{"formula": "Sn3Be3Se4Te2", "sg": "P3m1, trigonal", "xc": "r²SCAN", "E_form [eV atom⁻¹]": -0.4}
{"formula": "In5GaAs6", "sg": "P-4m2, tetragonal", "xc": "AM05", "remark": "doubtful: it includes the strain energy of another functional's geometry", "E_form [eV atom⁻¹]": -0.2}
{"formula": "CdHg2ZnTe2S2", "sg": "Cm, monoclinic", "xc": "rMS-RPBEl", "remark": "doubtful: it includes the strain energy of another functional's geometry", "E_form [eV atom⁻¹]": -0.3}
{"formula": "Y2PtAu", "sg": "P4/mmm, tetragonal", "xc": "HSE", "E_form [eV atom⁻¹]": -1.1}
{"formula": "Nb2AuC", "sg": "P63/mmc, hexagonal", "xc": "HSE", "E_form [eV atom⁻¹]": -0.5}
{"formula": "B2Al2NP3", "sg": "C2, monoclinic", "xc": "vdW-DF3-opt2", "E_form [eV atom⁻¹]": -0.5}
{"formula": "LiAlS2", "sg": "P63/mmc", "xc": "RPA@r²SCAN", "E_form [eV atom⁻¹]": -1.4}
{"formula": "Sr2Au3Ga", "sg": "Pmm2, orthorhombic", "xc": "GGA-PBEsol", "E_form [eV atom⁻¹]": -0.7}
{"formula": "ZrCoNiSi2", "sg": "I-4m2", "xc": "WC", "remark": "doubtful: it includes the strain energy of another functional's geometry", "E_form [eV atom⁻¹]": -0.8}
{"formula": "Ba5P4", "sg": "Cmce, orthorhombic", "xc": "r²SCAN+rVV10", "E_form [eV atom⁻¹]": -1.3}
{"formula": "CaMgLaAg", "sg": "F-43m, cubic", "xc": "r²SCAN", "E_form [eV atom⁻¹]": -0.2}
{"formula": "HfVSi2C4", "sg": "P3m1", "xc": "WC", "remark": "doubtful: it includes the strain energy of another functional's geometry", "E_form [eV atom⁻¹]": 0.0}